formula; space group; system; theory; remark; result
orthorhombic C1 N3 Ti2 V2; Cmmm; -; LDA; -; density of states N(E) averaged over approximately EF ± 0.2 eV 0.518 states/eV per atom
Ta2SiGe3; C2; -; r2SCAN; -; mean Ta-site bond distance (CN = 10) 2.797 Å
hexagonal La2 Ni1 Pd1 Sn2; P-6m2; -; PBEsol; -; heat of formation -0.72 eV atom⁻¹
rhombohedral ordered Si0.5Ge0.1Sn0.4; R3m; -; LDA; -; heat of formation 0.11 eV atom⁻¹
orthorhombic Ag2 Cs2 Hf1 Se4; C222; -; PET-OMat-S (machine-learned potential); -; heat of formation -1.02 eV atom⁻¹
orthorhombic As1 F1 O1; Pnma; -; RPA@r2SCAN; doubtful: it includes the strain energy of another functional's geometry; heat of formation -1.66 eV atom⁻¹
FePtSe4; P21/c; -; PBEsol+DMFT; -; "largest lasting magnetic moment of any d shell in the paramagnetic regime 0.424 Bohr magnetons; maximum equal-time d-shell moment 1.704 Bohr magnetons; QP mass enhancement 1.248"
Ba2DyBiO6; Fm-3m; -; r2SCAN; -; magnetic moment per atom 0.50 μB/atom
tetragonal Cu1 Pd2 Sn1; P4/mmm; at 2 GPa; HSE06; without LO-TO splitting; highest phonon wavenumber at q = 0 (without LO–TO splitting) 203 1/cm
cubic Ca1 S3 Si1; Pm-3m; -; WC; -; V/N 19.1 Å3/atom
tetragonal C2 Co4 Rh1 Ru1 Sc2; I4/mmm; -; PBEsol; -; V/N 11.5 Å3/atom
trigonal ordered Ga0.5Al2.5BN4; P3m1; -; r2SCAN; -; V/N 9.5 Å3/atom